First-principles data

1. α-Al2O3, complex formed by a zinc-on-aluminum substitution and a zinc-on-aluminum substitution, spin-1/2 center with charge -1 and roughly C1 symmetry: DD-PBE0 on HSE06 geometries (remark: HSE06, which gave the structure, may spread the hole too far) net spin on all the Al atoms -0.01 electrons, net spin on all the O atoms 0.92 electrons, net spin on all the Zn atoms 0.10 electrons
2. zincite (ZnO), migration of the sulfur interstitial, path: the lowest for long-range travel within one plane, charge +2: r²SCAN (remark: a rival form or path lies close; not checked against measurements) migration volume (positive if pressure raises the barrier) -5.5 Å³, slope of the migration barrier with tensile biaxial strain in the (001) plane 75 meV/%, slope of the migration barrier with tensile strain under uniaxial stress along [100] (minimum over orientations) -3 meV/%, slope of the migration barrier with tensile strain under uniaxial stress along [100] (maximum over orientations) 50 meV/%